DFT results

Formula  Space group  Case  Theory  Remark  Result
LiZrPdIn  F-43m, cubic  neutral Zr-on-Li antisite (ZrLi), simulation box of 32 atoms  PBEsol  doubtful: the moment doesn't fit the electron count, so bands are partly filled on this k-mesh  net spin moment of the cell 2.846 μB; largest spin moment on one atom 0.993 μB
Ga4Al4Te3Se5  P3m1  Sb substituting for Se (site 2 of 5), 1 in 20  rVV10  doubtful: the moment doesn't fit the electron count, so bands are partly filled on this k-mesh  net spin moment of the cell 0.778 μB; largest spin moment on one atom 0.104 μB
Mg2MnO3  C2/m  Ca substituting for Mg, 1 in 8  GAM  -  net spin moment of the cell 0.000 μB; largest spin moment on one atom 4.511 μB
rhombohedral La2MnNiO6  R-3  Co substituting for Ni, 1 in 4  LDA  -  net spin moment of the cell 18.93 μB; largest spin moment on one atom 2.784 μB
FeCuBi2O6  R3, rhombohedral  neutral O vacancy defect (VO) (3-fold site), simulation box of 40 atoms  PBEsol  not the ground state  net spin moment of the cell 12.01 μB; largest spin moment on one atom 2.749 μB
hexagonal BaTiO3  P6_3/mmc, hexagonal  vanadium substitutional on Ti (site 1 of 2), 1 in every 6 substituted  r2SCAN  -  net spin moment of the cell 1 μB; largest spin moment on one atom 0.833 μB
2H-WTe2  P63/mmc  As substituting for W, 1 in 8  r2SCAN+rVV10  doubtful  net spin moment of the cell 0.333 μB; largest spin moment on one atom 0.176 μB
LiMoS2  P-1, triclinic  N substitutional on S (NS) (site 3 of 4), 1 in every 24 substituted  r2SCAN+rVV10  -  net spin moment of the cell 1 μB; largest spin moment on one atom 0.811 μB
Zr2TiGeO8  C222, orthorhombic  Nb substitutional on Ti (NbTi), 1 in every 4 substituted  HSE06  -  net spin moment of the cell 1 μB; largest spin moment on one atom 0.701 μB
K3NaP2O6F2  P-3m1, trigonal  neutral P self-interstitial (P_i), simulation box of 42 atoms  LDA  -  net spin moment of the cell 1 μB; largest spin moment on one atom 0.379 μB
AgBC4N4  P-43m, cubic  W substitutional on Ag (WAg), 1 in every 4 substituted  PBEsol  -  net spin moment of the cell 1 μB; largest spin moment on one atom 0.156 μB
LiH3O2  C2/m  P substituting for O (3-fold site), 1 in 16  LDA  -  net spin moment of the cell 1 μB; largest spin moment on one atom 0.081 μB
MnWN2  P6_3/mmc, hexagonal  neutral N vacancy defect (VN), simulation box of 32 atoms  PBEsol  doubtful  net spin moment of the cell 18.75 μB
Cs2NiCl5  I4mm, tetragonal  neutral Cs vacancy defect (VCs), simulation box of 32 atoms  PBEsol  -  net spin moment of the cell 3 μB; largest spin moment on one atom 0.543 μB
Cd2HgS3  P1  Cu substituting for Hg, 1 in 6  HISS  -  net spin moment of the cell 1 μB; largest spin moment on one atom 0.565 μB
SrO2  Cmcm, orthorhombic  La substitutional on Sr (LaSr), 1 in every 12 substituted  r2SCAN+D3(BJ)  -  net spin moment of the cell 1 μB; largest spin moment on one atom 0.492 μB
MgTl2SnS4  I-42m, tetragonal  Sb substitutional on Sn (SbSn), 1 in every 4 substituted  PBEsol  doubtful: the moment doesn't fit the electron count, so bands are partly filled on this k-mesh  net spin moment of the cell 0.870 μB; largest spin moment on one atom 0.123 μB
Mg2Si  Fm-3m  Zr substituting for Mg, 2.5% Zr  BEEF-vdW  doubtful  net spin moment of the cell 0.497 μB; largest spin moment on one atom 0.131 μB
Ta2O5  Cmmm, orthorhombic  Sc substitutional on Ta (ScTa), 1 in every 12 substituted  r2SCAN  -  net spin moment of the cell 1.925 μB; largest spin moment on one atom 0.465 μB
MgO  Fm-3m  Ga substituting for Mg, 1 in 16  optB86b-vdW+SOC  doubtful: the moment doesn't fit the electron count, so bands are partly filled on this k-mesh  net spin moment of the cell 0.594 μB; largest spin moment on one atom 0.236 μB; largest orbital moment on one atom, in size 0.000 μB
TiSnS3Se  -  neutral Se vacancy defect (VSe) (next to 2 Sn and 1 Ti) in a sheet, simulation box of 36 atoms  HSE12s  -  net spin moment of the cell 2 μB; largest spin moment on one atom 0.749 μB
V2O5  P-1, triclinic  Ca substitutional on vanadium (Ca_V) (5-fold site), 1 in every 8 substituted  r2SCAN+rVV10  -  net spin moment of the cell 1.002 μB; largest spin moment on one atom 1.060 μB
SrAg6F8  R-3  S substituting for F (7-fold site), 1 in 16  HSE06  -  net spin moment of the cell 1 μB
orthorhombic CuGeO3  -  Au substitutional on Ge (AuGe), 1 in every 6 substituted  r2SCAN  not the ground state; doubtful: the cells may be in different spin or electronic states, so their differences needn't come from the stated change  net spin moment of the cell 3 μB